Simulation summary

When Ge-site Ti at the (111) ESF in germanium (Ge) (Fd3̄m) (charge state 0, relative to its bulk site) is calculated with PBEsol on rescaled r2SCAN geometries (VASP) (remark: not checked against measurements), the site energy at 1.2 Å from the fault center (cubic stacking) is -0.085 eV, the segregation energy in a hexagonally stacked layer 2.0 Å from the fault centre is -0.123 eV and the segregation energy in a hexagonally stacked layer 4.5 Å from the fault centre is -0.137 eV.

When Cu in place of one Pt atom in the top plane of the Pt(111) surface is calculated with r2SCAN+rVV10 on rescaled rev-vdW-DF2 geometries (remark: the same calculation in rev-vdW-DF2 missed its lab check on pure metals), the substitution energy of Cu for Pt relative to bulk Cu and bulk Pt is -0.15 eV and the seg. energy (ref. like site at depth 4.6 Å, negative favors this site) is 0.47 eV.

We ran HSE06-D3(BJ)//r2SCAN+rVV10 on the etch step (*O)2SiF(OH) + HCl(g) → (*O)2SiClF + H2O(g) (HCl replacing OH) on SiO₂(0001) (α-quartz, 9.7 geminal SiOH/nm²) (cell area 1.44 nm²) and found that its calculated band gap of the thin slab before the reaction step, including surface states is 7.45 eV, its highest occupied orbital energy of the initial slab on the absolute vacuum scale is -9.12 eV, its LUMO level of the slab before the etch step (E_vac = 0) is -1.67 eV, its calculated electronic band gap of the thin slab model at the end of the step, including surface states, with any evolved gas removed is 7.42 eV, its slab HOMO energy vs. vacuum after reaction, with any gas-phase product removed is -9.12 eV and its E_LUMO − E_vac of the slab (after the step, any gaseous product desorbed) is -1.70 eV.

When one W atom on a free-standing pristine TiS₂ monolayer with the octahedral 1T structure (at its landing site) is calculated with r2SCAN+rVV10 (remark: this method missed its lab check), the distance from the sheet's mid-plane is 2.06 Å.